Calculated properties

HSE06 gives K on the Zr site in ZrHfO₄ (#4) (an ordered alloy) (remark: the host's gap may be too narrow) a transition level (+1/-1) above E_v of 1.21 eV and a transition level (+1/-1) below E_c of 4.53 eV.
DD-r2SCAN predicts that Sc on Ga's site next to a vacancy of N in wurtzite GaN (P63mc) (in its lowest form at each charge) (remark: not checked against measurements) has a donor level (+1/0) above E_v of 2.86 eV, a pressure dependence of the (+1/0) level above E_V, d(E_T − E_V)/dP of -4 meV/GPa and a rate of change with pressure of E_C − E_T for the (+1/0) level of 41 meV/GPa.
DD-RSH-CAM gives H on the S site in cubic ZnS (remark: this method missed its lab check) a transition level (+1/-1) above E_v of 3.00 eV and a transition level (+1/-1) below E_c of 1.09 eV.
DD-r2SCAN gives Rh on the Ti site in tetragonal TiSrO₃ (#140) (net spin 3 μB at charge +2 and 2 μB at charge +1) (remark: depends on the cell's size; the host itself traps this carrier about as well; may include a distortion of the host itself) a double donor level (+2/+1) above E_v of 0.74 eV and a double donor level (+2/+1) below E_c of 3.01 eV.
r²SCAN predicts that an extra La atom in amorphous Na2Si2O5 (mean over cells' lowest sites) (remark: not checked against measurements; a learned potential made the glass; a charge between them is left out, as it didn't stay on the guest) has a transition level (+3/+1) above E_v of 2.98 eV.
r²SCAN gives interstitial Pt in alpha-Al₂O₃ (net spin 1 μB at charge -1 and 0 μB at charge -2, in a metastable form at charge -2) (remark: one charge is never the lowest (negative U); this method missed its lab check) a double acceptor level (-1/-2) above E_v of 5.14 eV and a double acceptor level (-1/-2) below E_c of 2.01 eV.
HSE06 on r2SCAN geometries gives an extra Ni atom in amorphous Zr2Al2O7 (mean over cells' lowest sites) (remark: not checked against measurements; a learned potential made the glass; charge or spin leaves the guest in some cells; an electronic state is unsure) a donor level (+1/0) above E_v of 4.29 eV and an acceptor level (0/-1) above E_v of 4.43 eV.
DD-r2SCAN predicts that the P–H complex (P_C–Hᵢ) in 4H-SiC (on the quasi-cubic site of C, net spin 1 μB at charge +1 and 0 μB at charge 0, in a metastable form at charge +1) (remark: one charge is never the lowest (negative U)) has a donor level (+1/0) above E_v of 0.54 eV and a donor level (+1/0) below E_c of 2.97 eV.
HSE06 predicts that Sn on the Al site in Al₂MgO₄ spinel (remark: the host's gap may be too narrow; this method missed its lab check) has a transition level (+1/-1) above E_v of 5.55 eV and a transition level (+1/-1) below E_c of 1.63 eV.
HISS gives the Au–Se complex (Au_Si–Se_Si) in Si (net spin 1 μB at charge 0 and 0 μB at charge -1) (remark: this method missed its lab check) an acceptor level (0/-1) above E_v of 1.18 eV and an acceptor level (0/-1) below E_c of 0.24 eV.
HSE06 on r2SCAN geometries gives a-SiO₂ (low density) containing one interstitial La atom (mean over cells' lowest sites) (remark: not checked against measurements; the glass is a bond-switching model) a double donor level (+2/+1) above E_v of 2.78 eV and a donor level (+1/0) above E_v of 5.84 eV.
HSE06 predicts that Ti on W's site in free-standing monolayer WS2 (2H) under 2% biaxial compression (remark: depends on the cell's size; such values missed their lab check) has a donor level (+1/0) above E_v of -0.11 eV, a donor level (+1/0) below E_c of 2.66 eV and a vacuum-aligned ε(+1/0) of -6.14 eV.
r²SCAN gives C on the O site in hexagonal La₂O₃ (#164) (net spin 0 μB at charge +6 and 1 μB at charge +5, in a metastable form at charge +6) (remark: one charge is never the lowest (negative U); an unsure charge correction; this method missed its lab check) a transition level (+6/+5) above E_v of 2.03 eV and a transition level (+6/+5) below E_c of 2.20 eV.
HISS predicts that Zn on Al's site next to a vacancy of N in wurtzite AlN (P63mc) (net spin 0 μB at charge +2 and 1 μB at charge +1) (remark: this method missed its lab check) has a double donor level (+2/+1) above E_v of 1.90 eV and a double donor level (+2/+1) below E_c of 4.72 eV.
DD-RSH-CAM predicts that Ca on the Si site in zircon-type ZrSiO₄ (remark: the carriers may be the host's own; a charge may not be stable) has a transition level (+4/+3) above E_v of 1.28 eV and a transition level (+4/+3) below E_c of 6.72 eV.
r2SCAN+rVV10 on r2SCAN geometries gives Co_i in amorphous HfAl₂O₅ (mean over cells' lowest sites) (remark: not checked against measurements; a learned potential made the glass) a triple donor level (+3/+2) above E_v of 0.80 eV, a double donor level (+2/+1) above E_v of 2.76 eV, a donor level (+1/0) above E_v of 3.80 eV and an acceptor level (0/-1) above E_v of 4.10 eV.